LDA (VWN) gives Sc₃Ni₂Zn (space group P4/mmm) a computed bandgap energy of 0.00 eV.

HSE06 predicts that Al₂S₃ (space group Imm2) has a computed bandgap energy of 3.07 eV. In the lab, Al2S3 (α, P61) shows a band gap of 4.1 eV (300 K).

HSE06 gives VP₂ (space group C2/m) (-0.8% [001] uniaxial strain) a computed bandgap energy of 0.00 eV.

HSE06 gives Al₆As₅Sb (space group Pmm2) a computed bandgap energy of 1.53 eV.

HSEsol gives MgSiO3 (space group R32) a computed bandgap energy of 7.12 eV. Measurements on MgSiO3 (enstatite, Pbca) find a band gap of 8.8 eV (300 K, normal-incidence specular reflectance).

HSE06 predicts that Mg₂Zn₂S₃Te (space group P3m1) has a computed bandgap energy of 1.14 eV.

r2SCANh predicts that Sc₃GaN₄ (space group Pmmn) has a computed bandgap energy of 1.46 eV.

HSE06 gives LiHg₂TlTe₂Se₂ (space group C2) a computed bandgap energy of 0.70 eV.

HSE06 gives CdHg₂Zn₃S₆ (space group Pmm2) a computed bandgap energy of 1.85 eV.

HSE06 gives AgAlGeSe4 (space group I-4) a computed bandgap energy of 2.40 eV. Experimentally, AgAlGeSe4 (phase not stated) has a band gap of 2.02 eV.

PBEsol predicts that Cu₆Al₂B (space group Fm3̄m) has a computed bandgap energy of 0.00 eV.

HSE06 predicts that Zr₂TiS₆ (space group C2/m) has a computed bandgap energy of 1.30 eV.

RS-DDH predicts that In₂AlP₂As (space group I4̄m2) has a computed bandgap energy of 1.45 eV.

HSE06 predicts that Cu₅SbTe₂ (space group I4/mmm) (keeping the Ni₅SbTe₂ lattice) has a computed bandgap energy of 0.00 eV.

LDA gives Ga4N3As (space group P3m1) (-1.5% uniaxial strain along [1-100]) a computed bandgap energy of 0.00 eV.

PBEsol predicts that RhSn₂ (space group I4/mcm) (under biaxial strain of +3% in the (110) plane, other dimensions fixed) has a computed bandgap energy of 0.00 eV. In experiments on unstrained RhSn2 (C16, I4/mcm), the band gap is 0 eV (a metal, no gap).